According to r²SCAN+rVV10, the (11-1) face of monoclinic MgPbI4 in P2/m has a γ_surf of 0.22 J/m^2.

According to DFT-r2SCAN, TiCuH in P4/nmm has a formation energy per atom of -0.30 eV per atom.

According to a learned potential, on slabs that it relaxed and DFT didn't, trigonal Au2Ti2C in P-3m1 (face: (0 0 1)) has a Wulff-averaged surface energy from slabs optimized by a machine learning interatomic potential without DFT relaxation of 1.61 J/m^2, a fractional contribution of the dominant facet family to the Wulff surface area, using MLFF-relaxed rather than DFT-relaxed slabs of 32 %, a flatness of the equilibrium crystal shape from slabs relaxed with a machine-learning potential rather than DFT of 1.51, an equilibrium morphology elongation (slabs optimised with an ML potential, not with DFT) of 1, a sphericity Ψ of the Wulff construction from slabs optimized with a machine-learned interatomic potential and not with DFT of 0.87 and a Wulff area fraction of {001} from slabs relaxed with a machine-learned potential and not with DFT of 32 %.

According to r²SCAN+rVV10, rutile-type ZrO2 has a formation energy per atom of -3.73 eV per atom. Experimentally, ZrO2 (phase not stated) has a formation enthalpy of -1090 kJ/mol (298 K).

According to VASP (HSE06, coarse mesh), Ga3InAs3Sb at a strain of −2% has a log10 of the direct eeh Auger coefficient of -29.21 cm⁶/s, a log10(direct Auger coefficient Cp) of -28.20 cm⁶/s and a height of the lowest X or L valley of 0.369 eV.

According to our DFT code (PBEsol), InP: the InP(110) surface with 1 Cl, 1 S and 2 H added, structure 915f05 has a total energy change from the initial state of -0.61 eV.

At the r²SCAN+rVV10 level, the (011) surface of Ba2AuO2Br in Immm shows a VBM depth below vacuum of 4.26 eV.

At the DFT-r2SCAN level, rhombohedral Tl4Pt6B in R-3m shows a magnetic moment per atom of 0.00 μB per atom.

At the r²SCAN+rVV10 level, the (100) surface of CsPaO3 in Fd-3m (another cut) (remark: may be polar) shows a γ_surf of 2.39 J/m^2.

According to r²SCAN+rVV10, vacancy-ordered double perovskite Cs2PtBr6 in Fm-3m has a volumetric mass density of 5.26 g/cm³, an energy relative to competing phases of -143 meV/atom and an E_coh of 3.08 eV per atom.

At the DFT-r2SCAN level, T2-Al2MgC2 in P-3m1 (face: (0 0 1)) shows an average surface energy of the equilibrium crystal shape of 1.58 J/m^2, a fractional area of the dominant set of symmetry-equivalent faces on the Wulff polyhedron of 64 %, an equilibrium crystal shape (ECS) flatness of 1.24, an equilibrium crystal shape (ECS) elongation of 1, an equilibrium morphology sphericity of 0.87 and an E_f of a 5 nm nanoparticle of -0.034 eV per atom.

At the DFT-r2SCAN level, monoclinic Na2N2O5 in C2 shows a V/N of 12.4 Å^3/atom.